{"compound": "CoCl2 adsorbed on the Co/Si termination of CoSi2(110)", "method": "rev-vdW-DF2", "shortest Co-Si distance (adsorbate Co, surface Si) [Å]": 2.18, "nearest-neighbor distance from adsorbate Co to surface Co [Å]": 2.46, "shortest Cl-Co distance (adsorbate Cl, surface Co) [Å]": 2.33, "Co–Cl bond length in the adsorbate [Å]": 2.15}